Simulation summary

Compound	Symmetry	System	Method	Result
CuAgGeSe3(0 1 0) surface	Cc, monoclinic	18.1 Å thick	r²SCAN	valence band maximum below the vacuum level 5.16 eV
InHg2RbTe4(0 1 0) surface	I222, orthorhombic	4.4 Å thick	r2SCAN+D3(BJ)+SOC	surface energy γ 0.19 J m⁻²